First-principles data

Cr7N (C2/m)
functional: DFT (r2SCAN)
crystal density: 6.46 g/cm^3
ΔE vs. competing phases: 112 meV/atom
cohesive energy per atom: 3.75 eV per atom
DOS at EF: 0.45 per eV per atom